DFT results

MnRh2Se4 (space group Fd-3m) was studied in r2SCAN, where its rms atomic displacement of manganese per Cartesian direction at 298 K equals 0.092 angstrom, its rms atomic displacement of rhodium per Cartesian direction at 298 K equals 0.072 angstrom and its rms atomic displacement of selenium per Cartesian direction at 298 K equals 0.080 angstrom.
Within HSE06 with spin–orbit coupling, InGa2As3 (space group Cc, monoclinic) is found to have an intrinsic Seebeck coefficient along the direction of highest electrical conductivity at 600 K of -563 μV K⁻¹, an intrinsic Seebeck coefficient along the direction of highest electrical conductivity at 900 K of -364 μV K⁻¹, a 600 K undoped thermopower along the axis of second-highest σ of -585 μV K⁻¹, a 900 K undoped thermopower along the axis of second-highest σ of -376 μV K⁻¹, a thermopower S at 600 K (undoped, direction of third-highest electrical conductivity) of -581 μV K⁻¹ and a thermopower S at 900 K (undoped, direction of third-highest electrical conductivity) of -375 μV K⁻¹.
Electrons in YGaI (space group P-3m1) was studied in r2SCAN with spin–orbit coupling (remark: The undoped crystal's own electrons and holes change the coefficient by 10 μV/K or more up to 10²⁰ per cm³ at 300 K, up to 10²¹ at 600 K and up to 10²¹ at 900 K, and the second set's often at heavier doping and lower temperature too. Those values hang on the overlap, and on giving electrons and holes the same relaxation time. r2SCAN can close a real gap. HSE06 gives these bands no gap), where its S (300 K, doping 1e+18 cm⁻³) equals -45 μV K⁻¹, its S (300 K, doping 1e+19 cm⁻³) equals -45 μV K⁻¹, its S (300 K, doping 1e+20 cm⁻³) equals -42 μV K⁻¹ and its S (300 K, doping 1e+21 cm⁻³) equals -24 μV K⁻¹.
Within r2SCAN, ordered Cd0.125Zn0.875Se (space group F-43m, cubic) (remark: signs depend on the cell's orientation) is found to have a piezoelectric strain coefficient d14 of -0.7 pC/N.
huntite-type YCr3(BO3)4 was studied in r2SCAN+U and HSE06 (remark: signs depend on the cell's orientation), where its piezoelectric strain coefficient d11 equals 5.7 pC/N and its piezoelectric strain coefficient d14 equals -12.1 pC/N.
Within r2SCAN+U and HSE06, KMnCl3·2H2O (space group P-1, triclinic) is found to have a position of the strongest infrared absorption band of 3538 1/cm, an infrared intensity I_IR of the strongest IR-active phonon of 1955 km/mol, a total infrared intensity of 6889 km/mol and a frequency of the highest polar LO mode of 3581 1/cm.
Within r2SCAN, CuSeO4 (space group P-1, triclinic) is found to have a first moment of the normalized copper partial phonon density of states of 205 1/cm, a first moment of the normalized selenium partial phonon density of states of 332 1/cm and a first moment of the normalized oxygen partial phonon density of states of 457 1/cm.
Electron carriers in C7H9N2NaO6 (space group P-1, triclinic) was studied in r2SCAN with spin–orbit coupling (remark: The undoped crystal's own electrons and holes change the coefficient by 10 μV/K or more up to 10¹⁹ per cm³ at 900 K, and the second set's often at heavier doping and lower temperature too. Those values hang on the gap, and on giving electrons and holes the same relaxation time. r2SCAN usually makes a gap too narrow. HSE06 gives these bands a gap of 2.17 eV; The electrons are so heavy that they may hop rather than move in bands, which the calculation assumes), where its S (300 K, doping 1e+18 cm⁻³) equals -757 μV K⁻¹, its S (300 K, doping 1e+19 cm⁻³) equals -558 μV K⁻¹, its S (300 K, doping 1e+20 cm⁻³) equals -359 μV K⁻¹ and its S (300 K, doping 1e+21 cm⁻³) equals -145 μV K⁻¹.